Computed values

When Sc2Ir4GaSi3 (space group P-4m2, No. 115) is calculated with r2SCAN, the magnitude of CQ(Ga) is 7.21 MHz and the highest NQR transition frequency for Ga is 3.60 MHz.
We ran r2SCAN+rVV10 on KTi3Bi5 (space group P6/mmm, No. 191) and found that its magnitude of CQ(Ti) is 36.2 MHz and its highest NQR transition frequency for Ti is 7.61 MHz.
We ran r2SCAN+rVV10 on ZnGaAlTe4 (space group I-4, No. 82) and found that its magnitude of CQ(Ga) is 0.885 MHz, its highest NQR transition frequency for Ga is 0.442 MHz, its Vzz(Al) is -0.018 ×10²¹ V/m², its quadrupole asymmetry parameter for aluminum is 0.00, its magnitude of CQ(Al) is 0.063 MHz and its highest NQR transition frequency for Al is 0.019 MHz.
We ran r2SCAN on Ni2PtCu (space group I4/mmm, No. 139) and found that its magnitude of CQ(Cu) is 14.8 MHz and its highest NQR transition frequency for Cu is 7.39 MHz.
When KZnMnCl5 (space group C2/c, No. 15) is calculated with r2SCAN+U+rVV10, the magnitude of CQ(Zn) is 3.78 MHz, the highest NQR transition frequency for Zn is 1.03 MHz, the Vzz(Mn) is -4.32 ×10²¹ V/m², the quadrupole asymmetry parameter for manganese is 0.37, the magnitude of CQ(Mn) is 34.5 MHz and the highest NQR transition frequency for Mn is 10.1 MHz.
When Zr2MnGe2 (space group P4/mbm) is calculated with r2SCAN, the magnitude of CQ(Mn) is 8.99 MHz, the highest NQR transition frequency for Mn is 2.70 MHz, the Vzz(Ge) is -7.45 ×10²¹ V/m², the quadrupole asymmetry parameter for germanium is 0.94, the magnitude of CQ(Ge) is 35.3 MHz and the highest NQR transition frequency for Ge is 5.44 MHz.
When In8Ga2Bi (space group C2/m) is calculated with r2SCAN, the magnitude of CQ(Bi) is 127 MHz and the highest NQR transition frequency for Bi is 19.8 MHz.
When Mg2ZnN2 (space group I4/mmm, No. 139) is calculated with r2SCAN, the magnitude of CQ(Zn) is 67.4 MHz, the highest NQR transition frequency for Zn is 20.2 MHz, the Vzz(N) is 4.06 ×10²¹ V/m², the quadrupole asymmetry parameter for nitrogen is 0.00, the magnitude of CQ(N) is 2.01 MHz and the highest NQR transition frequency for N is 1.50 MHz.
When CaThGa3 (space group Cmcm, No. 63) is calculated with r2SCAN, the magnitude of CQ(Th) is 641 MHz and the highest NQR transition frequency for Th is 178 MHz.
We ran r2SCAN on Ni5GaAl2 (space group Cmmm, No. 65) and found that its magnitude of CQ(Al) is 1.75 MHz and its highest NQR transition frequency for Al is 0.522 MHz.
When ZrCuGa (space group P63/mmc) is calculated with r2SCAN, the magnitude of CQ(Cu) is 33.9 MHz, the highest NQR transition frequency for Cu is 16.9 MHz, the Vzz(Ga) is 4.41 ×10²¹ V/m², the quadrupole asymmetry parameter for gallium is 0.00, the magnitude of CQ(Ga) is 18.2 MHz and the highest NQR transition frequency for Ga is 9.12 MHz.
We ran r2SCAN+rVV10 on C15H19AuClN3O (space group P-1) and found that its magnitude of CQ(Cl) is 30.2 MHz and its highest NQR transition frequency for Cl is 15.1 MHz.
When La2CuZnAs2O2 (space group P-4m2, No. 115) is calculated with r2SCAN, the magnitude of CQ(Cu) is 6.85 MHz, the highest NQR transition frequency for Cu is 3.43 MHz, the Vzz(Zn) is 0.12 ×10²¹ V/m², the quadrupole asymmetry parameter for zinc is 0.00, the magnitude of CQ(Zn) is 0.360 MHz and the highest NQR transition frequency for Zn is 0.108 MHz.
When K2PdH2F8 (space group P21/c, No. 14) is calculated with r2SCAN, the magnitude of CQ(H) is 0.220 MHz and the highest NQR transition frequency for H is 0.166 MHz.
When Au6ZnIn (space group P4/mmm) is calculated with r2SCAN, the magnitude of CQ(In) is 20.8 MHz and the highest NQR transition frequency for In is 3.47 MHz.
We ran r2SCAN+U on MnPtTiO6 (space group P-31c, No. 163) and found that its magnitude of CQ(Ti) is 6.26 MHz, its highest NQR transition frequency for Ti is 1.34 MHz, its Vzz(O) is 12.6 ×10²¹ V/m², its quadrupole asymmetry parameter for oxygen is 0.89, its magnitude of CQ(O) is 7.77 MHz and its highest NQR transition frequency for O is 2.09 MHz.
We ran r2SCAN+U on CoB2S4O16 (space group P21/c, No. 14) and found that its magnitude of CQ(B) is 0.467 MHz and its highest NQR transition frequency for B is 0.246 MHz.
We ran r2SCAN on CaLa14Sc (space group P4/mmm, No. 123) and found that its magnitude of CQ(Sc) is 3.62 MHz and its highest NQR transition frequency for Sc is 0.776 MHz.
We ran r2SCAN on Ba3ZrRu2O9 (space group P63/mmc, No. 194) and found that its magnitude of CQ(Ru) is 118 MHz and its highest NQR transition frequency for Ru is 35.4 MHz.
When Sr2Pd2Zn3 (space group C2/m, No. 12) is calculated with r2SCAN, the magnitude of CQ(Pd) is 169 MHz and the highest NQR transition frequency for Pd is 47.1 MHz.
When Sc4MgIr2Zn (space group R-3m) is calculated with r2SCAN, the magnitude of CQ(Zn) is 1.60 MHz and the highest NQR transition frequency for Zn is 0.480 MHz.
We ran r2SCAN on Pd5Zn2Sb (space group Fmm2, No. 42) and found that its magnitude of CQ(Sb) is 13.4 MHz and its highest NQR transition frequency for Sb is 3.59 MHz.
We ran r2SCAN+rVV10 on Cs2NbBr5Cl (space group I4mm) and found that its magnitude of CQ(Nb) is 78.1 MHz, its highest NQR transition frequency for Nb is 13.0 MHz, its Vzz(Cl) is 5.65 ×10²¹ V/m², its quadrupole asymmetry parameter for chlorine is 0.00, its magnitude of CQ(Cl) is 11.2 MHz and its highest NQR transition frequency for Cl is 5.58 MHz.
We ran r2SCAN+rVV10 on K2NaZn2H5C4O14 (space group P21/c, No. 14) and found that its magnitude of CQ(Na) is 4.83 MHz, its highest NQR transition frequency for Na is 2.54 MHz, its Vzz(Zn) is 1.70 ×10²¹ V/m², its quadrupole asymmetry parameter for zinc is 0.77, its magnitude of CQ(Zn) is 5.03 MHz and its highest NQR transition frequency for Zn is 1.38 MHz.